First-principles data

Within rev-vdW-DF2, the reaction Ir(MeCp)(chd)* → Ir(cyclo[C(CH2)CHCHCHCH])(chd)* + H* on Ir(211) precovered with 1.6 (MeCp) per nm² (1.82 nm² cell, chd: 1,3-cyclohexadiene) is found to have a C-H distance in the transition state (breaking bond) of 1.50 Å, a magnitude of the transition state's imaginary frequency (rigid slab) of 838 cm-1, a net Bader charge on the adsorbate in the transition state of -0.09 e and a zero-point correction to the forward barrier of -0.12 eV.
Within rev-vdW-DF2, Ru(CH2CHCHCH2)(CO)3* → Ru(CH2CHCHCH)(CO)3* + H* on Ru(0001) precovered with 10.1 O/nm² (in-plane cell area 1.59 nm²) is found to have a C-H distance in the transition state (breaking bond) of 1.59 Å, a magnitude of the transition state's imaginary frequency (rigid slab) of 842 cm-1, a net Bader charge on the adsorbate in the transition state of -0.29 e and a zero-point correction to the forward barrier of -0.15 eV.